Calculated properties

1. bare a-HfO2, reaction [C4H9S]* + Hf(NMe2)4 → NMe2* + [C4H9S]Hf(NMe2)3 (Hf(NMe2)4 = tetrakis(dimethylamido)hafnium) at a full inhibitor layer of butanethiol (bound by BuSH → C4H9S* + H*; 0.8 per nm²), 1.19 nm² cell, gas at 10 Pa: transition-state theory on r²SCAN+rVV10 (remark: not checked against measurements; in the adsorbed product the ligand only bridges to the surface; one patch of a glass that a learned potential made; with estimated vibrations) EA (Arrhenius) for volatile product desorption at 250 °C 1.35 eV, log10(A_des / s⁻¹) for the gaseous product at 250 °C 22.3, log10 of the desorption rate constant of the gaseous product in s⁻¹ at 250 °C 9.3